Computed values

oxygen vacancy (V_O) in the vicinity of the Al2O3/Ge(001) interface, 0.6 Å into a-Al2O3 from interface 2 (lower Ge(001)/a-Al2O3 interface), site bonded to 1 Al and 2 Ge by HSE06 hybrid DFT (remark: one site in one model; a metastable level; includes a wider rearrangement of the stack; not converged with the cell's size; this method missed its lab check; includes rebonding) -> charge transition level above the Ge VBM for -1 → -2, at the fixed geometry of the initial charge state 0.73 eV, energy gained by relaxing the defect in charge state -2 from the geometry of charge state -1 0.53 eV, configuration-coordinate difference ΔQ between the -1 and -2 charge states 19.1 amu^½ Å
Ge vacancy near the HfO2/Ge(001) interface, site coordinated to 4 Ge in the Ge layer, 4.7 Å below its upper (001) interface with HfO2 (interface 1) by HSE06 hybrid DFT (remark: one site in one model; one charge is only metastable; not converged with the cell's size; this method missed its lab check) -> charge transition level above the Ge VBM for -2 → -3, at the fixed geometry of the initial charge state 0.87 eV, energy gained by relaxing the defect in charge state -3 from the geometry of charge state -2 0.13 eV, charge transition level above the Ge VBM for -3 → -2, at the fixed geometry of the initial charge state 0.62 eV, energy gained by relaxing the defect in charge state -2 from the geometry of charge state -3 0.12 eV, configuration-coordinate difference ΔQ between the -2 and -3 charge states 2.7 amu^½ Å
H interstitial near the Ge(111) interface with GeO2, depth of 1.5 Å in amorphous GeO2 from interface 1, 1 O neighbor(s) in charge state +1, 1 O neighbor(s) in charge state -1 by HSE06 hybrid DFT (remark: one site in one model; the H stays a proton, with its electrons on the stack's own atoms; this method missed its lab check) -> charge transition level above the Ge VBM for -1 → 0, at the fixed geometry of the initial charge state 0.24 eV, energy gained by relaxing the defect in charge state 0 from the geometry of charge state -1 0.37 eV, configuration-coordinate difference ΔQ between the 0 and -1 charge states 5.9 amu^½ Å
interface-near V_Ge in pseudomorphically strained Ge on Si(001), 5.1 Å on the Ge side of interface 1, site bonded to 4 Ge atoms by HSE06 hybrid DFT (remark: one site in one model; this method missed its lab check) -> charge transition level above the Ge VBM for -2 → -1, at the fixed geometry of the initial charge state 0.15 eV, energy gained by relaxing the defect in charge state -1 from the geometry of charge state -2 0.13 eV, configuration-coordinate difference ΔQ between the -1 and -2 charge states 3.2 amu^½ Å